{"compound": "the gas-phase dissociative electron attachment e⁻ + PH(CF3) → P(CF3)⁻ + H", "method": "PBE0-D3(BJ)//ωB97X-D3(BJ)", "remark": "not checked against measurements", "thermochemical threshold energy at 0 K [eV]": 1.44}
{"compound": "gas-phase ion-pair formation e⁻ + TiCl3(SMe) → TiCl3⁻ + SMe⁺ + e⁻", "method": "PBE0-D3(BJ)//ωB97X-D3(BJ)", "remark": "not checked against measurements", "thermochemical threshold energy at 0 K [eV]": 9.70}